| Formula | Symmetry | Case | Theory | Remark | Result |
|---|---|---|---|---|---|
| gas-phase EI fragmentation TeF₆ + e⁻ → [TeF₅]⁺ + F + 2e⁻ | - | - | PBE0-D3(BJ)//ωB97X-D3(BJ) | not checked against measurements | thermochemical threshold at 0 K 14.80 eV |
| B-for-Ru substitution in amorphous Ru₅₀Ta₅₀ | - | average over sites | PBEsol on r²SCAN geometries | not checked against measurements; a learned potential made the glass; only 2 sites gave a value; sites were chosen for an easy hop of the host's atom | migration barrier into a neighboring Ru vacancy 1.33 eV |
| SiBr4 adsorbed on Si(100)-(2×1), with one H on each dimer atom | - | coverage 0.85 per nm², intact | RPBE-D3//r²SCAN+rVV10 | not checked against measurements | adsorbate binding energy Eb (more negative = stronger binding) -0.39 eV |
| bare (111) face of copper | - | reaction [C5H4N]* + HfI4 → I* + [C5H4N]HfI3* at a full inhibitor layer of pyridine (bound by pyridine → C5H4N* + ½ H2; 4.7 per nm²), less one molecule per cell,, surface cell area 1.48 nm², p = 10 Pa | transition-state theory on r²SCAN+rVV10 | not checked against measurements; a higher saddle may lie on the way; with estimated vibrations | log10 of the site-normalized forward reaction rate in s⁻¹ at 250 °C, treating the reaction as irreversible 3.9 |
| native-oxide model for ruthenium consisting of a disordered RuO₂ layer on Ru(0001) with 3.8 OH per square nanometre | - | tetrakis(dimethylamido)hafnium adsorbed on a full inhibitor layer of acetic acid (bound by AcOH + OH* → C2H3O2* + H2O; 3.8 per nm²), cell footprint 1.57 nm² | transition-state theory on r²SCAN+rVV10 | not checked against measurements; one patch of a glass that a learned potential made; with estimated vibrations | Arrhenius activation energy for molecular desorption (250 °C) 1.33 eV; log10 of the frequency factor for molecular desorption in s⁻¹ at 250 °C 22.2; log10 of the molecular desorption rate constant in s⁻¹ at 150 °C 6.4; log10 of the molecular desorption rate constant in s⁻¹ at 250 °C 9.4; log10 of the molecular desorption rate constant in s⁻¹ at 350 °C 11.5 |
| layered hexagonal GaN co-doped with 16.7 cat% Zn and 16.7 cat% Zr, held flat | - | σ = 0, single SQS configuration, Ga₃₂Zn₈Zr₈N₄₈ | HSE06 on r²SCAN+rVV10 geometries | this method missed its lab check | computed bandgap energy (counting any defect levels) 2.30 eV |
| bare (110) face of tungsten | - | reaction Hf(NMe2)4 → C8H23HfN4* + H* (by C-H scission; Hf(NMe2)4 = tetrakis(dimethylamido)hafnium) at a full inhibitor layer of (dimethylamino)trimethylsilane (bound by SiMe3(NMe2) → SiC5H14N* + ½ H2; 2.0 per nm²), cell footprint 1.48 nm² | r²SCAN+rVV10 | not checked against measurements; an unconfirmed saddle; the inhibitors move aside, over an unknown barrier | ΔETS (vs. separated reactants) 0.17 eV; Ea from the adsorbed state 0.87 eV; ETS(inhibited) − ETS(uninhibited), each at its best site 3.79 eV |
| gas-phase dissociative electron attachment e⁻ + MoO2(OMe)2 → MoO(OMe)2 + O⁻ | - | - | B2GP-PLYP-D3(BJ)//ωB97X-D3(BJ) | not checked against measurements; a ground state's spin is unsure | thermochemical threshold at 0 K 5.43 eV |
| hydrogenated amorphous silicon carbonitride (SiCN:H) with 39% H (modelled as Si36N22C28H54) | - | reaction Si-H + CH3OH → Si-OCH3 + H2 of one molecule with one Si-H bond, at one 1.49 Å bond picked for a low transition state, with the attacked Si bonded to 1 H, 2 N and 1 C, and the leaving H to 1 Si, in the product | r²SCAN+rVV10 | the glass is a bond-switching model | distance of the molecule's oxygen atom from the attacked silicon atom 1.66 angstrom |
| F-43m SiGe containing 3.7×10²⁰ cm⁻³ of Bi_Si defects (1.56% of Si sites) | - | neutral dopants arranged periodically in an ordered alloy, fixed undoped r2SCAN cell, without spin-orbit interaction | TASK on r²SCAN geometries | not checked against measurements | Bloch spectral weight of the unfolded band at the Fermi level EF 58 %; Bi contribution to the band at the Fermi level 9.8 %; contribution of the replaced host atom to the band at the Fermi surface before doping 0.7 % |
| TaN | P6̄m2, #187 | WC prototype, tensile loading in the [0001] direction at fixed hydrostatic pressure P = 8 GPa, other stresses relaxed, stress and strain referenced to equilibrium at P | DFT (r2SCAN) | past the first instability in r2SCAN | lateral strain normal to both the tensile axis and [21̄1̄0] at 32.5% elongation -2.5 %; lateral strain normal to both the tensile axis and [21̄1̄0] at 35% elongation -2.6 %; lateral strain normal to both the tensile axis and [21̄1̄0] at 37.5% elongation -2.9 % |
| reaction Mo(PhEt)* + O* → Mo(cyclo[C(CHCH3)CHCHCHCHCH])* + OH* on Mo(321) | - | PhEt: ethylbenzene | optB88-vdW//rev-vdW-DF2 | this method puts whole depositions too far uphill | surface reaction energy ΔE, each adsorbate in its own cell 0.09 eV |
| Si-on-N defect at an inner N position in a single layer of WSi₂N₄ in vacuum | - | - | rev-vdW-DF2 | - | q at EF = E_VBM + Eg/2 -1 e |
| CF₃ adsorbed on the hydrogen-terminated Si₀.₅Ge₀.₅(100) surface with a (2×1) dimer reconstruction and a single H on each dimer atom | - | coverage 0.82 per nm², reacted: CHF3 (with H from the surface, unbound) | r²SCAN+rVV10 | not checked against measurements; one random arrangement of the alloy; other products may be lower | adsorption energy of the reacted state relative to the gas-phase molecule (negative if exothermic) -1.65 eV |
| substitutional Ir on the Al site at the Σ3 (111)[11̄0] symmetric tilt grain boundary of CsCl-type IrAl | - | Γ = 1/0.62 nm⁻² (antisite atoms) | DFT (r2SCAN) | not checked against measurements; the fracture surfaces are metastable | Rice-Wang Δ(2γ_int) per antisite atom, negative if embrittling, with the antisite atom at its most stable site on either fracture surface 0.32 eV; antisite-induced change in the work of separation per area, most stable site on either fracture surface 0.08 J m⁻²; E_seg,FS (antisite, bulk IrAl substitutional site to most stable site on either fracture surface, negative if bound) -1.47 eV |
| 3-atom Rh cluster on the bare TiN(100) surface | - | most stable cluster geometry obtained, surface reaction not included | RPBE | the same calculation in r2SCAN+rVV10 missed its lab check | −E_form per atom of the adsorbed cluster, relative to isolated adatoms (positive = stable) 0.39 eV; energy to remove one atom from the cluster as an isolated adatom 0.66 eV; E_form per atom (vs. bulk metal) 1.38 eV; E_bind per atom, free-atom reference (positive = stable) 3.61 eV |